Compound & Space group & System & Theory & Net moment [μB/atom] \\
\hline
NiFe & Pmmn & (100) surface plane, d_slab = 5.0 Å & LDA & 1.67 \\